crystal  space group  system  functional  remark  result  expt.
molybdenum  Im-3m, No. 229  ordered alloy with La substituting for 1 of 16 Mo atoms, Mo15La cell in Pm-3m, no net charge, uniaxial-stress tension in [100], other stress components zero  r²SCAN  -  stored elastic energy at 1% elongation 1.8 meV/atom; stored elastic energy at 2.5% elongation 10.8 meV/atom; stored elastic energy at 5% elongation 41.1 meV/atom; stored elastic energy at 7.5% elongation 86.5 meV/atom; stored elastic energy at 8.8% elongation 113.3 meV/atom; stored elastic energy at 10% elongation 141.7 meV/atom  -
non-crystalline HfO2 layer over a non-crystalline InGa3Zn2O8 underlayer  -  Ga vacancy with added 3 H (charge 0; 2.5 Å into the amorphous InGa3Zn2O8 from the interface; nearest its centre are H at 1.0 Å, O at 1.2 Å and H at 1.4 Å) in a stack  PBEsol on HSE06 geometries  atoms' shifts narrowly missed their lab check; one small model of the interface  defect-induced initial-state O 1s CLS of a single atom at 1.2 Å from the centre of the defect 0.15 eV; defect-induced O 1s BE shift without final-state effects (one atom 1.9 Å from the defect center, lower signed value of the 2 site types there) 0.11 eV; initial-state O 1s core-level shift (CLS) in binding energy due to the defect for a single atom at 1.9 Å from its centre (higher in value of 2 inequivalent sites there) 0.39 eV; defect-induced initial-state O 1s CLS of a single atom at 2.5 Å from the centre of the defect -1.07 eV; defect-induced initial-state In 3d CLS of a single atom at 3.0 Å from the centre of the defect 0.05 eV; defect-induced initial-state O 1s CLS of a single atom at 3.1 Å from the centre of the defect 0.02 eV  -
SiH2(NHtBu)2 adsorbed on bare wurtzite ZnO(10-10)  -  coverage 0.54 per nm², reacted: split into SiC8H21N2 (on O and Zn) and H (on Zn), 1 Si-H bond opened  HSE06-D3//r2SCAN+rVV10  not checked against measurements; other products may be lower  reactive chemisorption energy, gas-phase reference (negative = exothermic) -3.20 eV  -
amorphous In-Ga-Zn-O (In:Ga:Zn = 1:1:2)  -  O atom (bonded to 2 Ga and 1 Zn; 3.08 Å from the defect) at interstitial H (charge -1; as H on metal; nearest metals Zn at 1.7 Å, Ga at 1.7 Å, Zn at 2.6 Å, Ga at 3.2 Å and In at 3.3 Å)  HSE06 on r2SCAN geometries  such values missed their lab check; a learned potential made the glass; usually not the lowest form at this charge; includes a lasting rearrangement of the glass  C_Q(¹⁷O) 5.71 MHz  -
OH-terminated α-cristobalite SiO2(101) with 4.9 OH nm⁻² as single silanols  -  reaction O-SiH3* + MeNH2 → O-SiH2(NHMe)* + H2 (co-reactant's ligand exchange; following O-H* + SiH3(NiPr2) → O-SiH3* + HNiPr2; the grafted Si is bonded to one O of the surface), 1.63 nm² supercell  transition-state theory on HSE06-D3(BJ)//r2SCAN+rVV10 with a CCSD(T) cluster correction  r2SCAN+rVV10 missed its lab check on barriers; a higher saddle may lie on the way  log10 of the rate constant (s⁻¹) for reaction from the adsorbed state at 300 °C -2.7; log10 of the rate constant (s⁻¹) for reaction from the adsorbed state at 400 °C -0.8  -
amorphous ternary oxide containing indium and gallium in a mole ratio of 1 to 2  -  Ga atom (neighbours O at 1.85, 1.96, 2.03 and 2.04 Å; H at 1.75 Å; nearest metal Ga at 2.94 Å; 1.75 Å from the defect) at an O vacancy holding two H (charge +2; as one H on metal and a hydroxyl; the missing O was bonded to 1 In and 2 Ga; nearest metals Ga at 1.9 Å, In at 2.2 Å, Ga at 2.5 Å, Ga at 2.8 Å and Ga at 3.6 Å)  r2SCAN ΔSCF  not checked against measurements; a learned potential made the glass; without the cell's charged background, about 0.2 eV higher per unit of positive charge  Ga 2p chemical shift in binding energy, referenced to the average of all Ga sites in the defect-free film 0.31 eV  -
m-hafnia  -  In substituting for Hf next to Nb substituting for Hf, spin-polarized, total moment 1 μB at charge state -1 and 2 μB at charge state -2, not the lowest-energy structure but a metastable one at charge state -1  DD-r2SCAN  the pair isn't bound at some charges; such values missed their lab check  photon energy of vertical emission on electron capture at charge -1, if radiative 0.53 eV; vertical photoionisation energy for electron release from charge state -2 2.42 eV  -
gas-phase dissociative ionization e⁻ + SeMe(NiPr2) → SeMe + NiPr2⁺ (rearranged) + 2 e⁻  -  -  PBE0-D3(BJ)//ωB97X-D3(BJ)  not checked against measurements  0 K thermochemical limit for the reaction 6.54 eV  -
trimolybdenum silicide  Pm-3n, No. 223  free-standing (100) slab, 0.18 nm thick,, 1 atomic plane thick, symmetric Mo/Si-terminated slab, at 300 K, I ∥ the poorer-conducting in-plane <100> axis  PBEsol + non-self-consistent spin-orbit coupling on rescaled r2SCAN geometries  not checked against measurements; partly reconstructed from the ideal cut; functionals differ widely on its moments; very sensitive to the Fermi level  width-normalized ballistic conductance 0.878 G₀/nm; ballistic electrical conductance divided by cross-section area 0.373 ×10¹⁵ S/m²; ballistic conductance per unit area normalised by its bulk value 0.464; fraction of bulk conductivity at the same constant scattering time 0.211  -
amorphous ternary oxide containing gallium and zinc in a mole ratio of 1 to 1  -  O atom (neighbours Ga at 1.88 Å (which has 3 O), Ga at 1.92 Å (5 O), Zn at 1.99 Å (4 O); 1.79 Å from the defect) at an O vacancy with one H 4.0 Å away (charge -1; as H on metal; the missing O was bonded to 2 Ga and 2 Zn; the metals nearest to the vacant site are Ga at 1.3 Å, Zn at 1.8 Å, Zn at 2.1 Å, Zn at 3.2 Å and Zn at 3.4 Å)  LAK ΔSCF on r2SCAN geometries  not checked against measurements; a learned potential made the glass; metals trap two of the electrons; without the cell's charged background, about 0.2 eV higher per unit of positive charge  O 1s chemical shift in binding energy, referenced to the average of all O sites in the defect-free film -1.23 eV  -
amorphous In-Ga-Zn oxide (In:Ga:Zn = 3:2:1)  -  In atom (neighbours O at 2.12, 2.13, 2.13, 2.17 and 2.18 Å; nearest metal Zn at 2.99 Å; 2.37 Å from the defect) at an O vacancy (charge +2; the missing O was bonded to 2 In and 1 Ga; nearest metals Ga at 2.1 Å, In at 2.4 Å, In at 2.4 Å, In at 3.5 Å and Ga at 3.7 Å)  r²SCAN  not checked against measurements; a learned potential made the glass; without the cell's charged background, about 0.2 eV higher per unit of positive charge; with the core hole its sign may differ  ΔEB(In 1s, initial state) with respect to the pristine-film In average 0.18 eV; initial-state chemical shift of the In 1s XPS binding energy from the same atom's defect-free value 0.67 eV  -
gas-phase ion-pair formation e⁻ + CoCp(CO)(NMe3) → Co(CO)(NMe3)⁺ + Cp⁻ + e⁻  -  -  B2GP-PLYP-D3(BJ)//ωB97X-D3(BJ)  not checked against measurements; the double hybrid and the other functionals disagree; a ground state's spin is unsure; spin-contaminated  0 K thermochemical limit for the reaction 5.98 eV  -
reactant complex (RC) of the protolysis In(OH)2F(g) + H2O(g) → In(OH)3(g) + HF(g)  -  singlet spin state  ωB97X-D3(BJ)  -  In–F distance (bond broken in the reaction) 1.97 Å; Mayer bond order of the In–F bond broken in the reaction 0.77; H–O distance (bond broken in the reaction) 0.97 Å; Mayer bond order of the H–O bond broken in the reaction 0.94; indium–oxygen distance for the bond that the reaction forms 2.30 Å; Mayer bond order (MBO) of the In–O bond created during the reaction 0.36  -
IrF5* → IrF4* + F* on Ir(100)  -  -  rev-vdW-DF2  -  TS Ir···F distance (bond cleavage) 2.64 Å; magnitude of the TS imaginary frequency with the slab atoms held fixed 117 1/cm; q_Bader(ads) at the TS -1.32 e; ZPVE correction to the forward barrier height -0.04 eV  -
the reaction RhCl(PF3)2* + Si* → Rh(PF3)2* + SiCl* on Rh(211)  -  -  optB88-vdW//rev-vdW-DF2  the same calculation in rev-vdW-DF2 missed its lab check; a bond is so stretched that an adsorbate may be little more than its pieces; a lower path, on which other bonds change too, may exist; the barrier may be far too high, as the path may not begin at the reactant's lowest pose  activation energy relative to the separately adsorbed reactants 1.52 eV  -
amorphous ternary oxide containing indium and zinc in a mole ratio of 2 to 1  -  O atom (bonded to 3 In and 1 Zn; 2.79 Å from the defect) at an O vacancy (charge +2; the missing O was bonded to 2 In and 2 Zn; nearest metals Zn at 2.0 Å, In at 2.2 Å, Zn at 2.3 Å, In at 2.4 Å and In at 3.6 Å)  r²SCAN  such values missed their lab check; a learned potential made the glass; includes a lasting rearrangement of the glass  C_Q(¹⁷O) 1.43 MHz; η (EFG) 0.37  -
amorphous Nb2O5  -  reaction Nb-O + HCl → Nb-Cl + H-O of one molecule with one Nb-O bond, at one 1.79 Å bond picked for a low transition state, with the attacked Nb bonded to 6 O, and the leaving O to 2 Nb at an angle of 144° to the bond  rev-vdW-DF2 on r2SCAN+rVV10 geometries  the same calculation in r2SCAN+rVV10 missed its lab check on reaction energies; a learned potential made the glass; other bonds change too; the search is unsure in glasses with a metal; the molecule falls apart with no barrier; the attacked bond doesn't fully break  overall reaction energy from the free gas molecule and guest-free glass to the product (negative if downhill) -0.59 eV  -
SiI3N(C(CH3)(NCH(CH3)2))(CH(CH3)2) adsorbed on Ni/Si-terminated NiSi(010) (axes b < a < c)  -  -  r2SCAN+rVV10//rev-vdW-DF2  the same calculation in rev-vdW-DF2 missed its lab check; the surface itself rearranges; a lower, chelated state may have been missed  adsorption energy (negative values indicate binding) -1.00 eV; formation energy relative to CH4(g), NH3(g), SiH4(g), HI(g) and H2(g) 3.91 eV  -
adsorbate-free Co(0001)  -  band of the Co-C stretch of CH bonded to two C and Co (mixed with the motion of the slab's own bonds; one mode per cell) at the reacting site after the step aniline → NHPh* + H* (aniline dissociates at a bond to H), cell area 0.8 nm²  GGA-PBEsol  not checked against measurements; the product may have lower forms  surface-normal component of the infrared intensity per cell 0.6 km/mol  -
SiCl2F2* dissociation to SiCl2F* + F* on the Ti5Si3(0001) surface exposing both Si and Ti  -  -  harmonic transition-state theory on r2SCAN+rVV10//rev-vdW-DF2  the same calculation in rev-vdW-DF2 missed its lab check on barriers; run without spin, with rev-vdW-DF2's change with spin added; the program warned about an electronic state; the barrier may be too low, as DFT didn't follow the whole path; it probably has a faster way to split  base-10 logarithm of the forward reaction rate constant in s⁻¹ at 200 °C 10.3; base-10 logarithm of the forward reaction rate constant in s⁻¹ at 300 °C 10.7; base-10 logarithm of the forward reaction rate constant in s⁻¹ at 400 °C 11.0; log10 of the reverse rate constant in s⁻¹ at 300 °C, per site at unit coverages -2.8; log10 γ at 300 °C, γ = reaction probability per gas-surface collision 0.0  -
zinc-blende aluminium phosphide  -  Li substituting for Al  r²SCAN  -  number of unpaired spins in charge state -1 1; number of unpaired spins in charge state -2 0.0  -
Mn monomer on monolayer MoSe2  -  -  HSE06+D3(BJ)//r2SCAN+rVV10  the same calculation in r2SCAN+rVV10 missed its lab check on metal adatoms  adsorption energy relative to the free atom (negative = bound) -0.798 eV  -
Ni  Fm-3m  (221) surface, unreconstructed, vicinal to (111)  RPBE on rescaled PBEsol geometries  not checked against measurements  surface energy 1.90 J/m2  Ni (Fm-3m): mean surface energy = 1.82 J/m²
oxygen vacancy with incorporated selenium near the interface between amorphous Al2O3 and the amorphous InGaZnO4 beneath it  -  distance from interface 1 into the amorphous InGaZnO4: 0.2 Å  HSE06  one site in one model; includes a wider rearrangement of the stack; not checked against measurements  Se binding energy at fixed charge state q = +1 (free-atom reference, positive = bound) 1.83 eV  -